Simulation summary

ErUTe4 (Imm2), (011) surface
functional: RPBE
RPBE ΔE_ads(*H): 0.71 eV
RPBE Ead(OH): -0.56 eV
ΔE(*H) − ΔE(*OH) (GGA-RPBE): 1.26 eV

Ba4In2Te2S5 (P4/mbm)
functional: DFT (r2SCAN)
heat of formation: -1.78 eV/atom

Tl2HgSnTe4 (I-42m)
functional: HSE06 with spin-orbit coupling where it matters, at 300 K
m*_DOS,h (HSE06): 0.49 m₀

RhPd5 (P-3m1)
functional: r2SCAN+rVV10
⟨γ⟩_Wulff: 2.03 J m⁻²
flatness of the Wulff construction: 1.04
degree of elongation of the equilibrium particle shape: 1
degree of sphericity of the equilibrium crystal habit: 0.93
nanoparticle formation energy (size 5 nm): 0.263 eV/atom

ordered Mg0.5Hg0.25Cd0.25S (I-42m)
functional: r2SCAN+rVV10
bulk modulus K: 61 GPa

Bi2SnTe4 (R-3m)
functional: r2SCAN+rVV10
density: 7.30 g/cm³
energy above the convex hull of competing phases: -4 meV per atom
cohesive energy Ec: 2.91 eV/atom
expt.: density 7.49 g/cm³ (trigonal, calculated from lattice parameters)

LuWO4 (P2/c)
functional: hybrid DFT (HSE06)
calculated E_gap: 1.53 eV

Ni3Zn(221) (Pm-3m)
functional: DFT (r2SCAN)
surface energy σ: 2.07 J m⁻²